Computed values

1. H interstitial near the amorphous SiO2/amorphous InGaZnO4 interface, 0.6 Å from interface 2 in a-SiO2, bonded to 1 O for q = +1 and to 1 In + 1 Zn for q = -1: HISS (remark: one site in one model; shallow levels aren't counted) stable charge state across the a-InGaZnO4 band gap 1 e